Calculated properties

When a neutral O vacancy (V_O) (site 8 of 8) in BiTeO₄ (No. 9) (supercell of 24 atoms) is calculated with r²SCAN, the maximum change in position of a host atom is 0.615 angstrom.

We ran HSE06 on a neutral Ar interstitial (Arᵢ) in Li₃ClI₂ (No. 44) (supercell of 30 atoms) and found that its maximum change in position of a host atom is 1.724 angstrom.

When a neutral H interstitial (Hᵢ) in TaRuRh₂ (No. 123) (supercell of 32 atoms) is calculated with r²SCAN, the maximum change in position of a host atom is 0.021 angstrom.

We ran r²SCAN on a neutral H interstitial (Hᵢ) in ordered Mg₀.₂₅Cd₀.₆₂₅Zn₀.₁₂₅S (No. 8) (supercell of 32 atoms) and found that its maximum change in position of a host atom is 0.474 angstrom.

We ran r²SCAN on a neutral H interstitial (Hᵢ) in Mg₁₂RhIn₃ (No. 123) (supercell of 32 atoms) and found that its maximum change in position of a host atom is 0.081 angstrom.

We ran r²SCAN on a neutral F interstitial (Fᵢ) in ordered In₀.₅Al₀.₅P (No. 8) (supercell of 36 atoms) and found that its maximum change in position of a host atom is 0.371 angstrom.

We ran r²SCAN on a neutral Ir vacancy (V_Ir) in IrCoNi₂Al₄ (No. 166) (supercell of 32 atoms) and found that its maximum change in position of a host atom is 0.085 angstrom.

When a neutral Se interstitial in HgZnSe2 (Pmn21) (32-atom cell) is calculated with HSE06, the maximum change in position of a host atom is 1.147 angstrom.